crystal & space group & system & theory & remark & result \\
\hline
indium gallium aluminum antimonide (InGa5AlSb7) & Cm & neutral Ga vacancy (V_Ga) (site 5 of 5), 42 atoms/cell & DFT (LDA) & doubtful: the moment doesn't fit the electron count, so bands are partly filled on this k-mesh & total magnetic moment per cell 0.573 Bohr magnetons; maximum local spin moment 0.109 Bohr magnetons \\
Hf4SbAsP2 & P-6m2 & - & DFT-PBEsol & - & computed Eg 0.0 eV \\
Pt3TeS5 & - & freestanding sheet & r²SCAN+D3(BJ)-ATM+SOC & - & computed largest spacing between adjacent energy levels near the Fermi level 1.269 eV; computed E_gap (HOMO-LUMO) 1.269 eV \\
Ba2Nb2O7 & C2/m & (110) surface, 12.4 Å film & DFT-HSE06 & - & ionisation energy 7.1 eV \\